DFT results

Formula  Space group  Functional  Formation energy [eV/atom]
AuAlSTe  #160  DFT-LDA  -0.35